First-principles data

Task: estimate the r2SCAN+rVV10 result for the F self-interstitial in AcFO in R-3m, #166.
Answer: binding energy of one added F atom 2.04 eV, volume that one added F atom takes up 3.0 Å³ and change of the cell's net moment with one F atom added 1 μB